Q: What does PBEsol give for the band of the symmetric Mo-Cl stretch of Cl bonded to Mo (one mode per cell) at the reacting site before the step O-MoCl4* + SiH4 → O-MoHCl3* + SiH3Cl (earlier: MoCl5 binds at O-H and loses Cl as HCl) on OH-terminated α-cristobalite SiO₂(101) with 4.9 single Si-OH groups per nm² (cell area 1.6 nm²)?
A: The average length of the bonds undergoing the stretching vibration is 2.244 Å.

Q: What does rev-vdW-DF2 give for the band of the Si-F stretch of F bonded to Si (mixed with the antisymmetric Si-N stretch of NH bonded to two Si; motion of the slab's own bonds; 9 modes per cell) on β-Si3N4(0001) with 6.0 F and 6.0 NH per nm² (cell area 1.5 nm²)?
A: The average length of the bonds undergoing the stretching vibration is 1.614 Å.

Q: What does r2SCAN+rVV10 give for the band of the symmetric C-H stretch of CH2 bonded to two C (one mode per cell) at the reacting site after the step Si-H* + Ru(EtCp)(dmpd) → Si-Ru(EtCp)* + Hdmpd (dmpd = 2,4-dimethylpentadienyl) on H-passivated Si(100)-2×1 surface made up of H–Si–Si–H dimers (cell area 1.2 nm²) (remark: the product may have lower forms)?
A: The average length of the bonds undergoing the stretching vibration is 1.100 Å and the Cartesian interatomic force constant along the bond is 28.0 eV/Å².